| crystal | symmetry | system | functional | remark | result |
|---|---|---|---|---|---|
| Hf3Sb2S3 (10-10) | P-62m | 6.3 Å thin film | PBEsol | - | ⟨dNN⟩ 2.472 Å; z_max − z_min of the slab's atomic positions 4.447 Å; minimum distance between any two atoms 2.262 Å |
| Al2Cu (001) | P2/m | 6.6 Å thin film | LDA | doubtful: it includes the strain energy of another functional's geometry | surface energy σ 1.19 J/m^2 |